Computed values

| crystal | space group | system | functional | remark | result |
|---|---|---|---|---|---|
| beta-gallium oxide | - | C–Ge complex (C_{O}–Ge_{Ga}), lowest-energy structure taken separately for each charge | HSE06 | not checked against measurements | minimum eigenvalue of the elastic dipole tensor P(q = -1), electron chemical potential at the VBM (positive for a defect that expands the host) 7.2 eV; intermediate principal double-force moment of the defect (elastic dipole, positive = expansive), charge -1, Fermi level at the top of the valence band 7.8 eV; largest eigenvalue of the defect force-dipole tensor at charge -1, with the Fermi level at the valence band edge (positive when the defect expands the lattice) 10.8 eV |
| monoclinic zirconia | P21/c | Ta–vacancy complex (Ta_{Zr}–V_{O}), lowest-energy structure taken separately for each charge | HSE06 | not checked against measurements | minimum eigenvalue of the elastic dipole tensor P(q = -1), electron chemical potential at the VBM (positive for a defect that expands the host) -9.5 eV; intermediate principal double-force moment of the defect (elastic dipole, positive = expansive), charge -1, Fermi level at the top of the valence band -4.7 eV; largest eigenvalue of the defect force-dipole tensor at charge -1, with the Fermi level at the valence band edge (positive when the defect expands the lattice) -1.3 eV |
| HfZrO4 (HZO) | Pc | C–La complex (C_{O}–La_{Zr}), chemically ordered alloy, most stable configuration at every charge state | HSE06 | the supercell may bias an open shell's anisotropy; not checked against measurements | minimum principal component of the elastic dipole tensor for q = 0 (positive = expansive) 15.4 eV; second-largest principal component of the elastic dipole tensor for charge state 0 (positive if the defect expands the lattice) 21.7 eV; largest principal value of the elastic dipole tensor in charge state 0 (positive for lattice expansion) 26.3 eV |
| rutile tin dioxide | - | Sn-site Zr (Zr_{Sn}), lowest-energy structure taken separately for each charge | DD-r2SCAN | not checked against measurements | minimum principal component of the elastic dipole tensor for q = 0 (positive = expansive) 3.0 eV; second-largest principal component of the elastic dipole tensor for charge state 0 (positive if the defect expands the lattice) 4.8 eV; largest principal value of the elastic dipole tensor in charge state 0 (positive for lattice expansion) 5.1 eV |
| baddeleyite-type hafnium oxide | - | In–N complex (In_{Hf}–N_{O}), lowest-energy structure taken separately for each charge | HSE06 | the supercell may bias an open shell's anisotropy; not checked against measurements | minimum eigenvalue of the elastic dipole tensor P(q = +1), electron chemical potential at the VBM (positive for a defect that expands the host) 2.9 eV; intermediate principal double-force moment of the defect (elastic dipole, positive = expansive), charge +1, Fermi level at the top of the valence band 6.7 eV; largest eigenvalue of the defect force-dipole tensor at charge +1, with the Fermi level at the valence band edge (positive when the defect expands the lattice) 12.3 eV |
| alpha-quartz SiO2 | P3221 | S on O's site next to S on O's site, in its lowest form at each charge | r2SCAN | depends on the cell's size; not checked against measurements | minimum eigenvalue of the elastic dipole tensor P(q = +2), electron chemical potential at the VBM (positive for a defect that expands the host) -3.5 eV; intermediate principal double-force moment of the defect (elastic dipole, positive = expansive), charge +2, Fermi level at the top of the valence band 2.5 eV; largest eigenvalue of the defect force-dipole tensor at charge +2, with the Fermi level at the valence band edge (positive when the defect expands the lattice) 12.0 eV |
| cubic indium phosphide | F-43m | Be–P complex (Be_{In}–P_{In}), lowest-energy structure taken separately for each charge | HSE06 | - | minimum principal component of the elastic dipole tensor for q = 0 (positive = expansive) -19.1 eV; second-largest principal component of the elastic dipole tensor for charge state 0 (positive if the defect expands the lattice) -18.7 eV; largest principal value of the elastic dipole tensor in charge state 0 (positive for lattice expansion) -9.5 eV |
| bixbyite In2O3 | Ia-3 | Mg on In's site next to N on O's site, in its lowest form at each charge | r2SCAN | the pair may not be bound; the supercell may bias an open shell's anisotropy; not checked against measurements | minimum eigenvalue of the elastic dipole tensor P(q = -1), electron chemical potential at the VBM (positive for a defect that expands the host) -2.0 eV; intermediate principal double-force moment of the defect (elastic dipole, positive = expansive), charge -1, Fermi level at the top of the valence band -1.8 eV; largest eigenvalue of the defect force-dipole tensor at charge -1, with the Fermi level at the valence band edge (positive when the defect expands the lattice) -0.4 eV |
| cubic calcium fluoride | - | Sn interstitial defect (Sn_{i}), lowest-energy state along the hop path | HSE06 | depends on the cell's size; a rival form or path lies close; not checked against measurements | minimum eigenvalue of the elastic dipole tensor P(q = +2), electron chemical potential at the VBM (positive for a defect that expands the host) 15.4 eV; intermediate principal double-force moment of the defect (elastic dipole, positive = expansive), charge +2, Fermi level at the top of the valence band 15.4 eV; largest eigenvalue of the defect force-dipole tensor at charge +2, with the Fermi level at the valence band edge (positive when the defect expands the lattice) 17.6 eV |
| alpha-alumina | - | Cl–Zr complex (Cl_{O}–Zr_{Al}), lowest-energy structure taken separately for each charge | r2SCAN | the supercell may bias an open shell's anisotropy; not checked against measurements | minimum eigenvalue of the elastic dipole tensor P(q = +1), electron chemical potential at the VBM (positive for a defect that expands the host) 28.2 eV; intermediate principal double-force moment of the defect (elastic dipole, positive = expansive), charge +1, Fermi level at the top of the valence band 37.0 eV; largest eigenvalue of the defect force-dipole tensor at charge +1, with the Fermi level at the valence band edge (positive when the defect expands the lattice) 43.0 eV |
| β-silicon nitride | - | Hf–P complex (Hf_{Si}–P_{Si}), lowest-energy structure taken separately for each charge | r2SCAN | not checked against measurements | minimum eigenvalue of the elastic dipole tensor P(q = -3), electron chemical potential at the VBM (positive for a defect that expands the host) 9.4 eV; intermediate principal double-force moment of the defect (elastic dipole, positive = expansive), charge -3, Fermi level at the top of the valence band 24.9 eV; largest eigenvalue of the defect force-dipole tensor at charge -3, with the Fermi level at the valence band edge (positive when the defect expands the lattice) 36.0 eV |
| 4H-silicon carbide | - | S–H complex (S_{C}–H_{i}), lowest-energy structure taken separately for each charge | r2SCAN | not checked against measurements | minimum eigenvalue of the elastic dipole tensor P(q = +1), electron chemical potential at the VBM (positive for a defect that expands the host) 15.7 eV; intermediate principal double-force moment of the defect (elastic dipole, positive = expansive), charge +1, Fermi level at the top of the valence band 18.4 eV; largest eigenvalue of the defect force-dipole tensor at charge +1, with the Fermi level at the valence band edge (positive when the defect expands the lattice) 19.0 eV |
| rutile GeO2 | P42/mnm | Sc on Ge's site, in its lowest form at each charge | HSEsol | the supercell may bias an open shell's anisotropy; not checked against measurements | minimum principal component of the elastic dipole tensor for q = 0 (positive = expansive) 12.9 eV; second-largest principal component of the elastic dipole tensor for charge state 0 (positive if the defect expands the lattice) 15.8 eV; largest principal value of the elastic dipole tensor in charge state 0 (positive for lattice expansion) 19.8 eV |
| cubic Y2O3 | Ia-3 | Ge on Y's site next to N on O's site, in its lowest form at each charge | r2SCAN | the supercell may bias an open shell's anisotropy; not checked against measurements | minimum eigenvalue of the elastic dipole tensor P(q = +1), electron chemical potential at the VBM (positive for a defect that expands the host) -10.6 eV; intermediate principal double-force moment of the defect (elastic dipole, positive = expansive), charge +1, Fermi level at the top of the valence band -7.6 eV; largest eigenvalue of the defect force-dipole tensor at charge +1, with the Fermi level at the valence band edge (positive when the defect expands the lattice) -5.1 eV |
| sinoite (disilicon dinitride oxide) | - | B–N complex (B_{Si}–N_{O}), lowest-energy structure taken separately for each charge | r2SCAN | the supercell may bias an open shell's anisotropy; not checked against measurements | minimum principal component of the elastic dipole tensor for q = 0 (positive = expansive) -6.5 eV; second-largest principal component of the elastic dipole tensor for charge state 0 (positive if the defect expands the lattice) -5.3 eV; largest principal value of the elastic dipole tensor in charge state 0 (positive for lattice expansion) -3.9 eV |
| cubic diamond (carbon) | - | B–S complex (B_{C}–S_{C}), lowest-energy structure taken separately for each charge | HSE06 | - | minimum eigenvalue of the elastic dipole tensor P(q = -1), electron chemical potential at the VBM (positive for a defect that expands the host) 5.3 eV; intermediate principal double-force moment of the defect (elastic dipole, positive = expansive), charge -1, Fermi level at the top of the valence band 16.6 eV; largest eigenvalue of the defect force-dipole tensor at charge -1, with the Fermi level at the valence band edge (positive when the defect expands the lattice) 66.9 eV |
| diamond-cubic germanium | Fd-3m | Sn-vacancy complex (Sn_{Ge}–V_{Ge}), lowest-energy structure taken separately for each charge | r2SCAN | - | minimum eigenvalue of the elastic dipole tensor P(q = -2), electron chemical potential at the VBM (positive for a defect that expands the host) -20.6 eV; intermediate principal double-force moment of the defect (elastic dipole, positive = expansive), charge -2, Fermi level at the top of the valence band 0.7 eV; largest eigenvalue of the defect force-dipole tensor at charge -2, with the Fermi level at the valence band edge (positive when the defect expands the lattice) 0.7 eV |
| MgO (magnesium oxide) | Fm-3m | Ga–vacancy complex (Ga_{Mg}–V_{Mg}), lowest-energy structure taken separately for each charge | DD-r2SCAN | the supercell may bias an open shell's anisotropy; not checked against measurements | minimum eigenvalue of the elastic dipole tensor P(q = +1), electron chemical potential at the VBM (positive for a defect that expands the host) -0.7 eV; intermediate principal double-force moment of the defect (elastic dipole, positive = expansive), charge +1, Fermi level at the top of the valence band 1.6 eV; largest eigenvalue of the defect force-dipole tensor at charge +1, with the Fermi level at the valence band edge (positive when the defect expands the lattice) 2.8 eV |
| zinc-blende GaAs | F-43m | Ga on As's site next to interstitial H, in its lowest form at each charge | DD-r2SCAN | - | minimum eigenvalue of the elastic dipole tensor P(q = -1), electron chemical potential at the VBM (positive for a defect that expands the host) 4.4 eV; intermediate principal double-force moment of the defect (elastic dipole, positive = expansive), charge -1, Fermi level at the top of the valence band 5.5 eV; largest eigenvalue of the defect force-dipole tensor at charge -1, with the Fermi level at the valence band edge (positive when the defect expands the lattice) 5.6 eV |
| wurtzite beryllium oxide | - | Li–H complex (Li_{Be}–H_{i}), lowest-energy structure taken separately for each charge | HSEsol | not checked against measurements | minimum principal component of the elastic dipole tensor for q = 0 (positive = expansive) 6.3 eV; second-largest principal component of the elastic dipole tensor for charge state 0 (positive if the defect expands the lattice) 10.9 eV; largest principal value of the elastic dipole tensor in charge state 0 (positive for lattice expansion) 11.3 eV |
| wurtzite aluminum nitride | - | Hf–Li complex (Hf_{Al}–Li_{Al}), lowest-energy structure taken separately for each charge | DD-r2SCAN | not checked against measurements | minimum eigenvalue of the elastic dipole tensor P(q = -1), electron chemical potential at the VBM (positive for a defect that expands the host) -1.7 eV; intermediate principal double-force moment of the defect (elastic dipole, positive = expansive), charge -1, Fermi level at the top of the valence band 21.5 eV; largest eigenvalue of the defect force-dipole tensor at charge -1, with the Fermi level at the valence band edge (positive when the defect expands the lattice) 23.3 eV |
| CuAu-I ordered InGaAs2 | P-4m2 | C on As's site next to C on As's site, an ordered alloy, in its lowest form at each charge | DD-r2SCAN | not checked against measurements | minimum eigenvalue of the elastic dipole tensor P(q = +2), electron chemical potential at the VBM (positive for a defect that expands the host) -7.3 eV; intermediate principal double-force moment of the defect (elastic dipole, positive = expansive), charge +2, Fermi level at the top of the valence band -3.0 eV; largest eigenvalue of the defect force-dipole tensor at charge +2, with the Fermi level at the valence band edge (positive when the defect expands the lattice) 2.1 eV |
| diamond cubic Si | Fd-3m | Sb on Si's site next to Zn on Si's site, in its lowest form at each charge | r2SCAN | - | minimum eigenvalue of the elastic dipole tensor P(q = -1), electron chemical potential at the VBM (positive for a defect that expands the host) 6.9 eV; intermediate principal double-force moment of the defect (elastic dipole, positive = expansive), charge -1, Fermi level at the top of the valence band 7.8 eV; largest eigenvalue of the defect force-dipole tensor at charge -1, with the Fermi level at the valence band edge (positive when the defect expands the lattice) 7.8 eV |
| zincblende aluminum arsenide | F-43m | Si–Si complex (Si_{Al}–Si_{Al}), lowest-energy structure taken separately for each charge | r2SCAN | not checked against measurements | minimum principal component of the elastic dipole tensor for q = 0 (positive = expansive) -4.6 eV; second-largest principal component of the elastic dipole tensor for charge state 0 (positive if the defect expands the lattice) -4.5 eV; largest principal value of the elastic dipole tensor in charge state 0 (positive for lattice expansion) 1.9 eV |